At the HSEsol level, cotunnite-type CaH2 shows a calculated least direct gap of 4.75 eV.